DFT results

r2SCAN meta-GGA run on Sr2Ca3P4 in P21/c finished: C11 = 86.1 GPa, C12 = 22.6 GPa, C13 = 32.4 GPa, C22 = 101 GPa, C23 = 32.7 GPa, C33 = 106 GPa
r2SCAN+rVV10 run on C23H27BrO4 in P1, no. 1 finished: C45 = 0.3 GPa, C46 = 4.7 GPa, C56 = 1.3 GPa
r2SCAN meta-GGA run on Cs2Pt(CN)4Br2 in C2/c, no. 15 finished: C11 = 22.2 GPa, C12 = 8.1 GPa, C13 = 1.9 GPa, C22 = 17.0 GPa, C23 = 8.0 GPa, C33 = 16.2 GPa
r2SCAN meta-GGA run on Ni8RuSe8 in Fm-3m, no. 225 finished: C11 = 199 GPa, C12 = 73.0 GPa, C44 = 45.0 GPa
r2SCAN meta-GGA run on Hf2AgN in Cmcm, no. 63 finished: C11 = 321 GPa, C12 = 68.4 GPa, C13 = 103 GPa, C22 = 245 GPa, C23 = 117 GPa, C33 = 318 GPa
r2SCAN meta-GGA run on SrSi7P10 in P1, no. 1 finished: C44 = 42.7 GPa, C55 = 27.0 GPa, C66 = 38.7 GPa, C14 = -4.6 GPa, C15 = -7.7 GPa, C16 = -5.6 GPa
r2SCAN meta-GGA run on high-temperature cubic potassium chlorate(VII) finished: C11 = 27.5 GPa, C12 = 13.3 GPa, C44 = 10.6 GPa
r2SCAN meta-GGA run on ScCrN2 in R-3m, no. 166 finished: C11 = 487 GPa, C12 = 116 GPa, C13 = 119 GPa, C33 = 463 GPa, C44 = 194 GPa, C14 = 15.3 GPa
r2SCAN meta-GGA run on BaZnGe in P6_3/mmc, no. 194 finished: C11 = 100 GPa, C12 = 23.5 GPa, C13 = 21.1 GPa, C33 = 79.4 GPa, C44 = 27.2 GPa
r2SCAN meta-GGA run on PtSn2 in Pnnm, no. 58 finished: C44 = 21.5 GPa, C55 = 43.9 GPa, C66 = 60.8 GPa
r2SCAN meta-GGA run on Ba2MgPt2Sn3 in Cm, no. 8 finished: C46 = 2.5 GPa
r2SCAN meta-GGA run on FeCo3 in C2/m, no. 12 finished: C46 = 0.4 GPa